We ran DFT-r2SCAN on Zn4Ga6O12S [I-43m] and found that its shear modulus is 38 GPa and its Young's modulus is 102 GPa.
When LiSi₃As₃ [P6₃/m] is calculated with r2SCAN+rVV10, the shear modulus is 10 GPa and the Young's modulus is 26 GPa.
When Os₂AlSi [Fm-3m] is calculated with DFT-r2SCAN, the shear modulus is 131 GPa and the Young's modulus is 341 GPa.
We ran DFT-r2SCAN on La₄IrCu₂Si₃HI [P3m1] and found that its shear modulus is 37 GPa and its Young's modulus is 96 GPa.
When Mn₅O₄ [Cm] is calculated with DFT-r2SCAN, the shear modulus is 45 GPa and the Young's modulus is 121 GPa.
When MgTa₆Se₃ [I4/mmm] is calculated with r2SCAN+rVV10, the shear modulus is 43 GPa and the Young's modulus is 110 GPa.
When CoGa₅O₉ [C2/m] is calculated with DFT-r2SCAN, the shear modulus is 85 GPa and the Young's modulus is 221 GPa.
We ran DFT-r2SCAN on CoNi₂Cu₄ [R-3m] and found that its shear modulus is 73 GPa and its Young's modulus is 194 GPa.
We ran DFT-PBEsol on Hf₂Ru [P-3m1] and found that its shear modulus is 34 GPa and its Young's modulus is 95 GPa.
When CdZn7As8O28 [P1] is calculated with DFT-PBEsol, the shear modulus is 32 GPa and the Young's modulus is 88 GPa.
When LaPt₃ [Pm-3m] is calculated with DFT-r2SCAN, the shear modulus is 49 GPa and the Young's modulus is 134 GPa.
When ThCr2Si2-type SmCo₂P₂ is calculated with DFT-r2SCAN, the shear modulus is 105 GPa and the Young's modulus is 252 GPa.
When Na₁₅W₄O₂₀ [P-1] is calculated with r2SCAN+U, the shear modulus is 42 GPa and the Young's modulus is 103 GPa.
When KMgMnAs₂ [I-4m2] is calculated with DFT-r2SCAN, the shear modulus is 16 GPa and the Young's modulus is 40 GPa.
We ran r2SCAN+rVV10 on HgBe₃I₆ [R-3] and found that its shear modulus is 10 GPa and its Young's modulus is 25 GPa.
We ran r2SCAN+rVV10 on SrY₂ThTe₆ [C2/m] and found that its shear modulus is 15 GPa and its Young's modulus is 38 GPa.
When Na₃Mg₂SbO₆ [C2/m] is calculated with DFT-r2SCAN, the shear modulus is 76 GPa and the Young's modulus is 185 GPa.
We ran DFT-r2SCAN on PdTi2AsTe2 [R-3m] and found that its shear modulus is 32 GPa and its Young's modulus is 87 GPa.
We ran DFT-r2SCAN on CsAlW2O8 [Cmcm] and found that its shear modulus is 30 GPa and its Young's modulus is 79 GPa.
We ran r2SCAN+rVV10 on Cs2Nd2Se3S [R-3m] and found that its shear modulus is 23 GPa and its Young's modulus is 58 GPa.
We ran DFT-r2SCAN on kappa-phase Zr₉Mo₄O₃ and found that its shear modulus is 72 GPa and its Young's modulus is 190 GPa.
We ran r2SCAN+rVV10 on Nd₃Zn₂Cl₂ [I4/mmm] and found that its shear modulus is 25 GPa and its Young's modulus is 67 GPa.
We ran DFT-r2SCAN on Zn₃Ga₄Ge₆N₁₄ [P3] and found that its shear modulus is 101 GPa and its Young's modulus is 252 GPa.
We ran DFT-r2SCAN on Ta₄SiC₃ [P6₃/mmc] and found that its shear modulus is 139 GPa and its Young's modulus is 359 GPa.